Q: What does DFT (PBEsol) give for Cr on In's site in bixbyite In2O3 (Ia-3) (C2-symmetric In site, neutral, 3 unpaired electrons)?
A: The distance from Cr to O (the 2 nearest O) is 2.02 Å, the distance from Cr to O (the 3rd to 4th nearest O) is 2.05 Å and the distance from Cr to O (the 5th to 6th nearest O) is 2.06 Å.